Computed values

Crystal; Space group; Method; Remark; Formation enthalpy [eV per atom]
Zr3Ag3Hg2; Pmm2; DFT-PBE; doubtful: it includes the strain energy of another functional's geometry; 0.03